Computed values

We ran DFT (r2SCAN) on an O atom (bonded to 4 Zn; to 5 Zn without the defect; 3.28 Å from the defect) at interstitial H (charge -1; as a hydroxyl; nearest metals Zn at 2.4 Å, Zn at 2.5 Å, Zn at 2.6 Å, Zn at 2.6 Å and Zn at 2.8 Å) in amorphous gallium-zinc oxide (1:5 Ga:Zn) (remark: not checked against measurements; a learned potential made the glass; it may ionize in a larger cell; metals trap two of the electrons, and in HSE06 such forms are almost never as stable as charge +1; includes a lasting rearrangement of the glass; without the cell's charged background, about 0.2 eV higher per unit of positive charge; with the core hole its sign may differ) and found that its O 1s binding energy shift without final-state effects, relative to the O average in the defect-free film is -0.31 eV and its O 1s BE shift (initial state only, same atom, defective minus pristine) is -0.33 eV.
We ran DFT (r2SCAN) on an O atom (bonded to 2 In and 1 Ga; 3.44 Å from the defect) at interstitial H (charge -1; as a hydroxyl; nearest metals Zn at 2.5 Å, Zn at 2.6 Å, Ga at 2.7 Å, In at 2.7 Å and In at 2.8 Å) in amorphous oxide with a metal composition of In:Ga:Zn = 5:1:6 (remark: not checked against measurements; a learned potential made the glass; it may ionize in a larger cell; metals trap two of the electrons, and in HSE06 such forms are almost never as stable as charge +1; includes a lasting rearrangement of the glass; without the cell's charged background, about 0.2 eV higher per unit of positive charge; with the core hole its sign may differ) and found that its O 1s binding energy shift without final-state effects, relative to the O average in the defect-free film is -0.10 eV and its O 1s BE shift (initial state only, same atom, defective minus pristine) is -0.36 eV.
When an O atom (neighbours Ga at 1.83 Å (which has 4 O), Ga at 1.97 Å (5 O), In at 2.16 Å (5 O); 3.82 Å from the defect) at an O vacancy (charge 0; the missing O was bonded to 1 Ga and 2 Zn; nearest metals Zn at 1.5 Å, Ga at 1.7 Å, Zn at 1.9 Å, Ga at 3.2 Å and In at 3.6 Å) in amorphous oxide with a metal composition of In:Ga:Zn = 1:4:1 is calculated with DFT (r2SCAN) (remark: not checked against measurements; a learned potential made the glass; includes a lasting rearrangement of the glass; with the core hole its sign may differ), the O 1s binding energy shift without final-state effects, relative to the O average in the defect-free film is -0.20 eV and the O 1s BE shift (initial state only, same atom, defective minus pristine) is -0.67 eV.
We ran DFT (r2SCAN) on an O atom (bonded to 2 Ga and 1 Zn; 3.95 Å from the defect) at an O vacancy with one H 3.8 Å away (charge -1; as H on metal; the missing O was bonded to 3 Ga; the metals nearest to the vacant site are Ga at 1.4 Å, In at 2.1 Å, Zn at 2.4 Å, Ga at 3.3 Å and Ga at 3.4 Å) in amorphous oxide with a metal composition of In:Ga:Zn = 1:3:2 (remark: not checked against measurements; a learned potential made the glass; metals trap two of the electrons, and in HSE06 such forms are almost never as stable as charge +1; without the cell's charged background, about 0.2 eV higher per unit of positive charge; with the core hole its sign may differ) and found that its O 1s binding energy shift without final-state effects, relative to the O average in the defect-free film is -0.34 eV and its O 1s BE shift (initial state only, same atom, defective minus pristine) is -0.61 eV.
We ran DFT (r2SCAN) on an O atom (bonded to 3 In and 1 Zn; 3.40 Å from the defect) at an O vacancy with one H 3.5 Å away (charge -1; as H on metal; the missing O was bonded to 2 In and 1 Ga; the metals nearest to the vacant site are In at 1.7 Å, In at 1.8 Å, In at 2.1 Å, In at 3.0 Å and In at 3.6 Å) in amorphous oxide with a metal composition of In:Ga:Zn = 4:1:1 (remark: not checked against measurements; a learned potential made the glass; it may ionize in a larger cell; metals trap two of the electrons, and in HSE06 such forms are almost never as stable as charge +1; without the cell's charged background, about 0.2 eV higher per unit of positive charge; with the core hole its sign may differ) and found that its O 1s binding energy shift without final-state effects, relative to the O average in the defect-free film is 0.16 eV and its O 1s BE shift (initial state only, same atom, defective minus pristine) is -0.08 eV.
When an O atom (bonded to 1 Ga and 3 Zn; 3.93 Å from the defect) at interstitial H (charge -1; as a hydroxyl; nearest metals Zn at 2.6 Å, Ga at 2.6 Å, Zn at 2.7 Å, Zn at 2.8 Å and Ga at 2.9 Å) in amorphous gallium-zinc oxide (1:1 Ga:Zn) is calculated with DFT (r2SCAN) (remark: not checked against measurements; a learned potential made the glass; metals trap two of the electrons; without the cell's charged background, about 0.2 eV higher per unit of positive charge; with the core hole its sign may differ), the O 1s binding energy shift without final-state effects, relative to the O average in the defect-free film is 0.28 eV and the O 1s BE shift (initial state only, same atom, defective minus pristine) is -0.03 eV.
We ran DFT (r2SCAN) on an O atom (bonded to 3 In and 1 Ga; 3.29 Å from the defect) at an O vacancy (charge +2; the missing O was bonded to 3 In and 1 Ga; nearest metals In at 2.4 Å, Ga at 2.5 Å, In at 2.5 Å, In at 2.6 Å and Ga at 3.3 Å) in amorphous indium-gallium oxide (2:1 In:Ga) (remark: not checked against measurements; a learned potential made the glass; includes a lasting rearrangement of the glass; without the cell's charged background, about 0.2 eV higher per unit of positive charge; with the core hole its sign may differ) and found that its O 1s binding energy shift without final-state effects, relative to the O average in the defect-free film is 0.56 eV and its O 1s BE shift (initial state only, same atom, defective minus pristine) is 0.17 eV.
When an O atom (bonded to 1 In, 1 Ga and 1 Zn; to 2 In and 1 Ga without the defect; 3.66 Å from the defect) at interstitial H (charge -1; as a hydroxyl; nearest metals Ga at 2.3 Å, Ga at 2.6 Å, Zn at 2.6 Å, Ga at 2.7 Å and In at 2.9 Å) in amorphous oxide with a metal composition of In:Ga:Zn = 3:2:1 is calculated with DFT (r2SCAN) (remark: not checked against measurements; a learned potential made the glass; it may ionize in a larger cell; metals trap two of the electrons, and in HSE06 such forms are almost never as stable as charge +1; without the cell's charged background, about 0.2 eV higher per unit of positive charge; with the core hole its sign may differ), the O 1s binding energy shift without final-state effects, relative to the O average in the defect-free film is -0.64 eV and the O 1s BE shift (initial state only, same atom, defective minus pristine) is -0.72 eV.
We ran DFT (r2SCAN) on an O atom (bonded to 3 In; 2.74 Å from the defect) at an O vacancy (charge +2; the missing O was bonded to 2 In and 2 Ga; nearest metals Ga at 2.0 Å, Ga at 2.1 Å, In at 2.4 Å, In at 2.5 Å and Ga at 3.2 Å) in amorphous indium-gallium oxide (1:1 In:Ga) (remark: not checked against measurements; a learned potential made the glass; without the cell's charged background, about 0.2 eV higher per unit of positive charge; with the core hole its sign may differ) and found that its O 1s binding energy shift without final-state effects, relative to the O average in the defect-free film is 0.12 eV and its O 1s BE shift (initial state only, same atom, defective minus pristine) is 0.32 eV.
When an O atom (bonded to 4 In; 3.07 Å from the defect) at an O vacancy (charge +2; the missing O was bonded to 4 In; nearest metals In at 2.2 Å, In at 2.2 Å, In at 2.4 Å, In at 2.4 Å and In at 3.0 Å) in amorphous In-Zn oxide (In:Zn = 5:1) is calculated with DFT (r2SCAN) (remark: not checked against measurements; a learned potential made the glass; without the cell's charged background, about 0.2 eV higher per unit of positive charge; with the core hole its sign may differ), the O 1s binding energy shift without final-state effects, relative to the O average in the defect-free film is -0.23 eV and the O 1s BE shift (initial state only, same atom, defective minus pristine) is -0.02 eV.
When an O atom (bonded to 1 In and 3 Zn; 3.12 Å from the defect) at an O vacancy with one H 4.2 Å away (charge -1; as H on metal; the missing O was bonded to 1 Ga and 3 Zn; the metals nearest to the vacant site are Zn at 1.4 Å, Zn at 1.4 Å, Zn at 1.6 Å, Zn at 3.4 Å and Zn at 3.4 Å) in amorphous In-Ga-Zn oxide (In:Ga:Zn = 1:3:6) is calculated with DFT (r2SCAN) (remark: not checked against measurements; a learned potential made the glass; metals trap two of the electrons, and in HSE06 such forms are almost never as stable as charge +1; without the cell's charged background, about 0.2 eV higher per unit of positive charge; with the core hole its sign may differ), the O 1s binding energy shift without final-state effects, relative to the O average in the defect-free film is -0.03 eV and the O 1s BE shift (initial state only, same atom, defective minus pristine) is -0.07 eV.
We ran DFT (r2SCAN) on an O atom (bonded to 2 Ga and 1 Zn; 3.67 Å from the defect) at an O vacancy (charge +2; the missing O was bonded to 2 Ga and 1 Zn; nearest metals Zn at 2.1 Å, Ga at 2.4 Å, Ga at 2.6 Å, Ga at 2.9 Å and Ga at 3.2 Å) in amorphous gallium-zinc oxide (5:1 Ga:Zn) (remark: not checked against measurements; a learned potential made the glass; without the cell's charged background, about 0.2 eV higher per unit of positive charge; with the core hole its sign may differ) and found that its O 1s binding energy shift without final-state effects, relative to the O average in the defect-free film is -0.39 eV and its O 1s BE shift (initial state only, same atom, defective minus pristine) is 0.12 eV.
When an O atom (bonded to 3 Zn; 3.73 Å from the defect) at interstitial H (charge -1; as a hydroxyl; nearest metals Zn at 2.6 Å, In at 2.6 Å, In at 2.9 Å, In at 2.9 Å and In at 3.0 Å) in amorphous In-Ga-Zn oxide (In:Ga:Zn = 2:1:2) is calculated with DFT (r2SCAN) (remark: not checked against measurements; a learned potential made the glass; it may ionize in a larger cell; metals trap two of the electrons, and in HSE06 such forms are almost never as stable as charge +1; without the cell's charged background, about 0.2 eV higher per unit of positive charge; with the core hole its sign may differ), the O 1s binding energy shift without final-state effects, relative to the O average in the defect-free film is -0.45 eV and the O 1s BE shift (initial state only, same atom, defective minus pristine) is -0.07 eV.
When an O atom (neighbours Zn at 1.91 Å (which has 3 O), Zn at 1.93 Å (4 O), Zn at 2.02 Å (4 O), Zn at 2.03 Å (4 O)) in amorphous indium-zinc oxide (1:5 In:Zn) (undefected host, quenched structure no. 4) is calculated with DFT (r2SCAN) (remark: not checked against measurements; a learned potential made the glass), the O 1s binding energy shift without final-state effects, relative to the O average in the defect-free film is 0.13 eV.
When an O atom (bonded to 1 In and 2 Ga; 2.62 Å from the defect) at an O vacancy with one H 2.2 Å away (charge -1; as H on metal; the missing O was bonded to 2 In and 2 Ga; the metals nearest to the vacant site are In at 1.5 Å, Zn at 1.7 Å, In at 2.3 Å, Ga at 2.8 Å and Ga at 3.7 Å) in amorphous oxide with a metal composition of In:Ga:Zn = 4:2:3 is calculated with DFT (r2SCAN) (remark: not checked against measurements; a learned potential made the glass; metals trap two of the electrons, and in HSE06 such forms are almost never as stable as charge +1; without the cell's charged background, about 0.2 eV higher per unit of positive charge; with the core hole its sign may differ), the O 1s binding energy shift without final-state effects, relative to the O average in the defect-free film is 0.16 eV and the O 1s BE shift (initial state only, same atom, defective minus pristine) is 0.06 eV.
When an O atom (bonded to 1 Ga and 2 Zn; to 1 Ga and 3 Zn without the defect; 1.80 Å from the defect) at an O vacancy holding two H (charge +2; as one H on metal and a hydroxyl; the missing O was bonded to 2 In and 2 Zn; nearest metals Zn at 1.9 Å, In at 2.2 Å, In at 2.5 Å, Zn at 2.6 Å and Ga at 3.3 Å) in amorphous oxide with a metal composition of In:Ga:Zn = 1:1:2 is calculated with DFT (r2SCAN) (remark: not checked against measurements; a learned potential made the glass; without the cell's charged background, about 0.2 eV higher per unit of positive charge; with the core hole its sign may differ), the O 1s binding energy shift without final-state effects, relative to the O average in the defect-free film is 0.49 eV and the O 1s BE shift (initial state only, same atom, defective minus pristine) is 0.03 eV.
When an O atom (bonded to 2 In and 1 Zn; to 3 In and 1 Zn without the defect; 3.65 Å from the defect) at interstitial H (charge +1; as a hydroxyl; nearest metals Zn at 2.5 Å, Zn at 2.6 Å, Zn at 2.6 Å, In at 2.6 Å and In at 2.8 Å) in amorphous In-Zn oxide (In:Zn = 1:1) is calculated with DFT (r2SCAN) (remark: not checked against measurements; a learned potential made the glass; without the cell's charged background, about 0.2 eV higher per unit of positive charge; with the core hole its sign may differ), the O 1s binding energy shift without final-state effects, relative to the O average in the defect-free film is -0.32 eV and the O 1s BE shift (initial state only, same atom, defective minus pristine) is -0.47 eV.
We ran DFT (r2SCAN) on an O atom (bonded to 4 In; 3.23 Å from the defect) at an O vacancy with one H 3.2 Å away (charge -1; as H on metal; the missing O was bonded to 4 In; the metals nearest to the vacant site are In at 1.8 Å, In at 1.8 Å, In at 2.4 Å, In at 3.8 Å and In at 3.8 Å) in amorphous indium-gallium oxide (3:1 In:Ga) (remark: not checked against measurements; a learned potential made the glass; metals trap two of the electrons, and in HSE06 such forms are almost never as stable as charge +1; without the cell's charged background, about 0.2 eV higher per unit of positive charge; with the core hole its sign may differ) and found that its O 1s binding energy shift without final-state effects, relative to the O average in the defect-free film is 0.09 eV and its O 1s BE shift (initial state only, same atom, defective minus pristine) is 0.04 eV.
When an O atom (bonded to 1 In and 3 Zn; 2.78 Å from the defect) at an O vacancy (charge +2; the missing O was bonded to 1 In and 3 Zn; nearest metals Zn at 1.8 Å, Zn at 2.0 Å, Zn at 2.2 Å, In at 2.4 Å and Ga at 3.5 Å) in amorphous oxide with a metal composition of In:Ga:Zn = 1:1:4 is calculated with DFT (r2SCAN) (remark: not checked against measurements; a learned potential made the glass; without the cell's charged background, about 0.2 eV higher per unit of positive charge; with the core hole its sign may differ), the O 1s binding energy shift without final-state effects, relative to the O average in the defect-free film is -0.18 eV and the O 1s BE shift (initial state only, same atom, defective minus pristine) is 0.10 eV.
When an O atom (bonded to 2 Ga and 2 Zn; 3.63 Å from the defect) at an O vacancy holding two H (charge +2; as one H on metal and a hydroxyl; the missing O was bonded to 1 Ga and 3 Zn; nearest metals Ga at 1.7 Å, Zn at 2.1 Å, Zn at 2.3 Å, Zn at 2.9 Å and Ga at 3.4 Å) in amorphous gallium-zinc oxide (1:2 Ga:Zn) is calculated with DFT (r2SCAN) (remark: not checked against measurements; a learned potential made the glass; without the cell's charged background, about 0.2 eV higher per unit of positive charge; with the core hole its sign may differ), the O 1s binding energy shift without final-state effects, relative to the O average in the defect-free film is 0.87 eV and the O 1s BE shift (initial state only, same atom, defective minus pristine) is 0.15 eV.
When an O atom (bonded to 1 In and 2 Ga; 3.22 Å from the defect) at an O vacancy holding two H (charge +2; as one H on metal and a hydroxyl; the missing O was bonded to 1 In and 2 Ga; nearest metals Ga at 1.8 Å, Ga at 1.9 Å, In at 2.5 Å, Ga at 3.2 Å and Ga at 3.6 Å) in amorphous indium-gallium oxide (1:5 In:Ga) is calculated with DFT (r2SCAN) (remark: not checked against measurements; a learned potential made the glass; without the cell's charged background, about 0.2 eV higher per unit of positive charge; with the core hole its sign may differ), the O 1s binding energy shift without final-state effects, relative to the O average in the defect-free film is -0.31 eV and the O 1s BE shift (initial state only, same atom, defective minus pristine) is 0.44 eV.
When an O atom (bonded to 2 In and 1 Zn; to 3 In and 1 Zn without the defect; 2.09 Å from the defect) at an O vacancy (charge +2; the missing O was bonded to 3 In and 1 Zn; nearest metals Zn at 2.1 Å, In at 2.2 Å, In at 2.4 Å, In at 2.6 Å and In at 3.5 Å) in amorphous oxide with a metal composition of In:Ga:Zn = 2:1:3 is calculated with DFT (r2SCAN) (remark: not checked against measurements; a learned potential made the glass; includes a lasting rearrangement of the glass; without the cell's charged background, about 0.2 eV higher per unit of positive charge; with the core hole its sign may differ), the O 1s binding energy shift without final-state effects, relative to the O average in the defect-free film is 0.22 eV and the O 1s BE shift (initial state only, same atom, defective minus pristine) is 0.03 eV.
We ran DFT (r2SCAN) on an O atom (bonded to 2 Ga and 2 Zn; 3.84 Å from the defect) at interstitial H (charge -1; as H on metal; nearest metals Ga at 1.6 Å, Zn at 2.5 Å, Zn at 3.0 Å, Zn at 3.1 Å and Zn at 3.2 Å) in amorphous gallium-zinc oxide (2:1 Ga:Zn) (remark: not checked against measurements; a learned potential made the glass; usually not the lowest form at this charge; without the cell's charged background, about 0.2 eV higher per unit of positive charge; with the core hole its sign may differ) and found that its O 1s binding energy shift without final-state effects, relative to the O average in the defect-free film is 0.21 eV and its O 1s BE shift (initial state only, same atom, defective minus pristine) is 0.02 eV.
When an O atom (bonded to 2 In and 1 Ga; 3.66 Å from the defect) at an O vacancy holding one H (charge -1; as H on metal; the missing O was bonded to 4 In; nearest metals In at 2.0 Å, In at 2.5 Å, In at 2.5 Å, Ga at 2.7 Å and In at 3.2 Å) in amorphous oxide with a metal composition of In:Ga:Zn = 10:1:1 is calculated with DFT (r2SCAN) (remark: not checked against measurements; a learned potential made the glass; it may ionize in a larger cell; metals trap two of the electrons, and in HSE06 such forms are almost never as stable as charge +1; includes a lasting rearrangement of the glass; without the cell's charged background, about 0.2 eV higher per unit of positive charge; with the core hole its sign may differ), the O 1s binding energy shift without final-state effects, relative to the O average in the defect-free film is -0.03 eV and the O 1s BE shift (initial state only, same atom, defective minus pristine) is 0.03 eV.
We ran DFT (r2SCAN) on an O atom (bonded to 3 In and 1 Zn; 3.08 Å from the defect) at an O vacancy holding one H (charge -1; as H on metal; the missing O was bonded to 3 In; nearest metals In at 1.8 Å, In at 2.1 Å, In at 2.7 Å, In at 3.5 Å and In at 3.6 Å) in amorphous indium-zinc oxide (2:1 In:Zn) (remark: not checked against measurements; a learned potential made the glass; it may ionize in a larger cell; metals trap two of the electrons, and in HSE06 such forms are almost never as stable as charge +1; without the cell's charged background, about 0.2 eV higher per unit of positive charge; with the core hole its sign may differ) and found that its O 1s binding energy shift without final-state effects, relative to the O average in the defect-free film is 0.18 eV and its O 1s BE shift (initial state only, same atom, defective minus pristine) is -0.22 eV.
When an O atom (neighbours In at 2.07 Å (which has 5 O), In at 2.15 Å (5 O), In at 2.21 Å (6 O), In at 2.30 Å (6 O)) in In$_2$O$_3$ in the amorphous phase (undefected host, quenched structure no. 5) is calculated with DFT (r2SCAN) (remark: not checked against measurements; a learned potential made the glass), the O 1s binding energy shift without final-state effects, relative to the O average in the defect-free film is 0.23 eV.
When an O atom (bonded to 1 In, 1 Ga and 2 Zn; 3.07 Å from the defect) at an O vacancy with one H 2.2 Å away (charge -1; as H on metal; the missing O was bonded to 2 In and 1 Ga; the metals nearest to the vacant site are In at 1.4 Å, In at 1.9 Å, Ga at 2.9 Å, Zn at 3.0 Å and Ga at 3.1 Å) in low-density a-InGaZnO$_4$ (ρ = 5.53 g/cm³) is calculated with DFT (r2SCAN) (remark: not checked against measurements; a learned potential made the glass; it may ionize in a larger cell; metals trap two of the electrons, and in HSE06 such forms are almost never as stable as charge +1; without the cell's charged background, about 0.2 eV higher per unit of positive charge; with the core hole its sign may differ), the O 1s binding energy shift without final-state effects, relative to the O average in the defect-free film is 0.43 eV and the O 1s BE shift (initial state only, same atom, defective minus pristine) is -0.06 eV.
When an O atom (bonded to 3 Ga; 3.27 Å from the defect) at an O vacancy (charge +2; the missing O was bonded to 3 Ga; nearest metals Ga at 1.9 Å, Ga at 2.1 Å, Ga at 2.4 Å, Ga at 3.5 Å and Ga at 3.5 Å) in Ga$_2$O$_3$ in the amorphous phase is calculated with DFT (r2SCAN) (remark: not checked against measurements; a learned potential made the glass; without the cell's charged background, about 0.2 eV higher per unit of positive charge; with the core hole its sign may differ), the O 1s binding energy shift without final-state effects, relative to the O average in the defect-free film is 0.10 eV and the O 1s BE shift (initial state only, same atom, defective minus pristine) is 0.22 eV.
When an O atom (bonded to 3 In and 1 Zn; 2.71 Å from the defect) at an O vacancy with one H 2.1 Å away (charge -1; as H on metal; the missing O was bonded to 3 In; the metals nearest to the vacant site are In at 1.8 Å, In at 2.1 Å, In at 2.5 Å, In at 3.7 Å and In at 3.7 Å) in amorphous oxide with a metal composition of In:Ga:Zn = 3:1:2 is calculated with DFT (r2SCAN) (remark: not checked against measurements; a learned potential made the glass; the structure isn't a minimum in HSE06; it may ionize in a larger cell; metals trap two of the electrons, and in HSE06 such forms are almost never as stable as charge +1; without the cell's charged background, about 0.2 eV higher per unit of positive charge; with the core hole its sign may differ), the O 1s binding energy shift without final-state effects, relative to the O average in the defect-free film is -0.14 eV and the O 1s BE shift (initial state only, same atom, defective minus pristine) is 0.09 eV.
When an O atom (bonded to 3 Ga; 3.41 Å from the defect) at interstitial H (charge +1; as a hydroxyl; nearest metals Ga at 2.4 Å, In at 2.6 Å, Ga at 3.1 Å, Ga at 3.2 Å and In at 3.2 Å) in amorphous In-Ga oxide (In:Ga = 1:2) is calculated with DFT (r2SCAN) (remark: not checked against measurements; a learned potential made the glass; includes a lasting rearrangement of the glass; without the cell's charged background, about 0.2 eV higher per unit of positive charge; with the core hole its sign may differ), the O 1s binding energy shift without final-state effects, relative to the O average in the defect-free film is 0.27 eV and the O 1s BE shift (initial state only, same atom, defective minus pristine) is -0.51 eV.
When an O atom (bonded to 2 In and 2 Zn; 2.88 Å from the defect) at an O vacancy with one H 4.2 Å away (charge -1; as H on metal; the missing O was bonded to 2 In and 2 Zn; the metals nearest to the vacant site are In at 1.6 Å, Zn at 2.0 Å, Zn at 2.5 Å, In at 3.1 Å and Zn at 3.3 Å) in amorphous In-Zn oxide (In:Zn = 1:2) is calculated with DFT (r2SCAN) (remark: not checked against measurements; a learned potential made the glass; it may ionize in a larger cell; metals trap two of the electrons, and in HSE06 such forms are almost never as stable as charge +1; without the cell's charged background, about 0.2 eV higher per unit of positive charge; with the core hole its sign may differ), the O 1s binding energy shift without final-state effects, relative to the O average in the defect-free film is 0.25 eV and the O 1s BE shift (initial state only, same atom, defective minus pristine) is 0.08 eV.
When an O atom (bonded to 1 In and 3 Zn; 3.34 Å from the defect) at an O vacancy holding one H (charge +1; as H on metal; the missing O was bonded to 4 Zn; nearest metals Zn at 1.9 Å, Zn at 2.0 Å, Zn at 2.0 Å, Zn at 3.0 Å and Zn at 3.5 Å) in amorphous indium-zinc oxide (1:3 In:Zn) is calculated with DFT (r2SCAN) (remark: not checked against measurements; a learned potential made the glass; without the cell's charged background, about 0.2 eV higher per unit of positive charge; with the core hole its sign may differ), the O 1s binding energy shift without final-state effects, relative to the O average in the defect-free film is 0.54 eV and the O 1s BE shift (initial state only, same atom, defective minus pristine) is 0.12 eV.